Compound; Space group; Case; Functional; Remark; Result
trigonal Fr₂Nd₂MgCdPo₆(0001) surface; P3m1, No. 156; same facet, different termination; r²SCAN+rVV10; may be polar; specific surface energy 0.79 J/m2
Cs2NiFeO4; P-1; -; r²SCAN+U; -; ΔH_f -1.47 eV atom⁻¹
trigonal K₃Na(SeS)(CO₃); P3, No. 143; -; HSEsol; -; cell volume per atom 21.9 A^3/atom
orthorhombic Ba₅PbNb₂S₁₀; Fmm2, No. 42; double counting: fixed, bands: r2scan, kelvin: 600; r²SCAN+DMFT at 600 K with a fixed double counting, paramagnetic; -; "band gap of the paramagnetic state from DMFT 0.0 eV; largest long-time local moment (z component, paramagnetic DMFT) 0.32 μB; largest equal-time local moment ⟨m_z²⟩^(1/2) from dynamical mean-field theory (DMFT) 1.67 μB"